Calculated properties

1. anatase titanium dioxide (I41/amd), N substituting for O (N_O), charge +2, spin 1/2, about Cs symmetry, nucleus: Ti with 5 O at 1.84 to 2.09 Å and 1 N at 1.97 Å, 1.97 Å from the atom with the most spin: PBEsol on HSE06 geometries (remark: this charge is never the stable one) isotropic ⁴⁷Ti hyperfine coupling a 3.70 MHz, axial ⁴⁷Ti hyperfine coupling b (A∥ = a + 2b) 0.22 MHz, quadrupole coupling eQVzz/h of ⁴⁷Ti 30.9 MHz, net spin on the atom (in its Voronoi cell) -0.012 electrons